Computed values

Formula; Space group; System; Theory; Remark; Result; experimental value
LiNO₃; #167; -; LDA; -; "unit cell dimension a 4.590 Å; lattice parameter c 14.32 Å; calculated density 2.629 g/cc; mean nearest-neighbour distance 1.409 Å; average distance between each O atom and its closest neighbour 1.244 Å"; a = 4.68, c = 15.23 Å (G0_1 type), density = 2.37 g/cm³
W₄SSe₇; #156; neutral sulfur interstitial (Sᵢ), relative to the pure elements, supercell of 36 atoms; PBE+D3(BJ); -; formation enthalpy 1.60 eV; -
FeCoPd; I4mm; -; GGA-PBE; -; magnetic moment per atom 1.66 μ_B/atom; -
hexagonal RhB; -; (10-10) face, thickness t = 8.7 Å; r²SCAN; -; density of electronic states g(E) within roughly 0.2 eV on either side of the Fermi level 0.195 states/eV per atom; -
SnGeSSe; #26; free-standing 2D crystal, 3 monolayers; GGA-PBE; doubtful; electron affinity χ 4.22 eV; -
HfZr₃S₂Se₄Te₂; -; free-standing 2D crystal; r2SCAN+rVV10; doubtful: it includes the strain energy of another functional's geometry; mixing enthalpy ΔH_mix with respect to Hf₂SSe₂Te and Zr₂SSe₂Te in the same 2D structure -0.070 meV atom⁻¹; -
aurostibite (AuSb₂); -; bismuth-on-antimony substitution (Bi_Sb), 1-in-16 replacement; optB88-vdW; -; density of electronic states g(E) within roughly 0.4 eV on either side of the Fermi level 0.430 states/eV per atom; -
Al₂AsSb; #160; (11-20) face, thickness t = 8.5 Å; PET-OMat-S+D3(BJ) (machine-learned potential); -; surface formation energy 0.77 J m⁻²; -